Crystal; Space group; System; Theory; Remark; Result
Lu2Sn2O7; Fd-3m; -; DFT-HSE06; -; "onset of strong absorption (10 per μm) 5.863 eV; reflectance at 589 nm 10.46 %; refractive index at 589 nm 1.956; extinction coefficient at 589 nm 0.000; refractive index at 193 nm 2.469; extinction coefficient at 193 nm 0.389"
BiInTe₃; No. 11; two-dimensional crystal, number of layers: 2; HISS; -; ionization potential 5.62 eV
FePdAl2; P4/mmm; (110) surface, 4.1 Å film; PBEsol+SOC; -; work function 4.51 eV
Sn₅Ge₅Si₆; No. 156; neutral vacant Si site (site 3 of 6), 48-atom supercell, referenced to the pure elements; DFT-PBEsol; doubtful; defect formation energy -0.78 eV
CaBiS₂Br; No. 12; (110) face, 7.7-Å-thick slab; DFT (LDA); doubtful: it includes the strain energy of another functional's geometry; surface energy 0.49 J/m²
Sc₃BiTe₂; No. 71; (001) face, 12.4-Å-thick slab; vdW-DF3-opt2; -; surface energy 0.86 J/m²
TaAu₅; No. 12; (100) face, 6.0-Å-thick slab; DFT-PBEsol; -; density of states within about 0.2 eV of the Fermi level 0.532 states/eV per atom
Ti₂Ge; No. 189; (101̄0) face, 11.9-Å-thick slab; DFT-r2SCAN; -; surface energy 2.28 J/m²
ZrTi₂V₂N₅; No. 139; (110) face, 8.5-Å-thick slab; SG4; -; density of states within about 0.2 eV of the Fermi level 0.595 states/eV per atom
SrCu₄Sn; No. 216; Fe atom occupying a Cu lattice site, 1 out of 16; DFT-r2SCAN; -; "net spin moment of the cell 3 μB; largest spin moment on one atom 2.914 μB"
AlNbO₄; No. 18; (010) face, 4.9-Å-thick slab; DFT-HSE06; -; ionization potential 7.61 eV
TiTa; No. 123; neutral vacant Ta site (14-fold site), 32-atom simulation cell, Ti-rich chemical potentials; DFT-HSE06; doubtful: it includes the strain energy of another functional's geometry; defect formation energy 1.67 eV